DFT results

hydroxylated α-cristobalite SiO2(101) (4.9 OH/nm², single silanols), etch step (*O)3Si(NH2) + H2O(g) → (*O)2Si(NH2)(OH) + *OH (H2O breaking the Si-O back bond), periodic slab with a lateral area of 1.63 nm² by RPBE//r2SCAN+rVV10 (remark: r2SCAN+rVV10 missed its lab check on barriers) -> activation barrier (from the adsorbed state) 1.79 eV, transition-state energy (relative to the separated reactants) 1.50 eV, reverse barrier 0.34 eV